orthorhombic intermetallic UPt (space group #63) by DFT-LDA (remark: doubtful: a label or description may not fit the structure that was computed) => net magnetic moment 0.21 μB/atom; vs expt.: saturation moment per atom 0.1 μB (CrB type, approximate, magnetization)
orthorhombic vanadium ruthenium palladium silicide (VRuPdSi3) (space group #25) by MACE-MPA-0 (machine-learned potential) => lowest optical phonon at the zone centre (negative if imaginary) 95.38 cm⁻¹
cubic tantalum platinum silicide (TaPtSi) (space group #216) by hybrid DFT (HSE06) (remark: doubtful: it includes the strain energy of another functional's geometry) => energy relative to the Pnma structure 452.5 meV/atom
Y3Si (space group R-3m) by DFT (PBEsol) => density of states within about 0.2 eV of the Fermi level 1.454 states/eV per atom, mean Fermi velocity 2.510 10⁵ m/s
tetragonal K5CuO2Te (space group #123) by DFT (PBEsol) => lowest optical phonon at the zone centre (negative if imaginary) 69.13 cm⁻¹
monoclinic Cr3Te4 by BEEF-vdW (remark: doubtful: it includes the strain energy of another functional's geometry) => formation energy -0.16 eV/atom
tetragonal cesium silver gold chloride (Cs2AgAuCl6) (space group #139), [001] axis strained by +2.4%, remaining dimensions unchanged by rSCAN => calculated smallest direct gap 0.770 eV
dry ice (CO2), P = 4 GPa by DFT-LDA (remark: doubtful: the pseudopotential, basis or grid may have caused an error) => mean electron effective mass 4.28 m_e
monoclinic Ag2CdSiS2Se2 (space group #5), +1.6% equibiaxial strain in (001) by DFT (PBEsol) => onset of strong absorption (10 per μm) 2.247 eV, reflectance at 589 nm 27.52 %, refractive index at 589 nm 3.156, extinction coefficient at 589 nm 0.381, refractive index at 193 nm 2.135, extinction coefficient at 193 nm 1.816
cubic intermetallic Pd3Al (space group #221) by DFT (r2SCAN) => density of states within about 0.2 eV of the Fermi level 0.754 states/eV per atom, mean Fermi velocity 3.669 10⁵ m/s, shear modulus (Hill average) 57.40 GPa, Young's modulus (Hill average) 156.0 GPa, elastic constant C11 222.7 GPa, elastic constant C12 164.5 GPa
CrIBr2 (space group C2), spins alternating (100) planes by rVV10 => largest spin moment on one atom 2.861 μB, energy relative to the ferromagnetic start 11.42 meV per Cr atom
wolframite-type ScTaO4 by DD-r²SCANH => calculated band gap 6.39 eV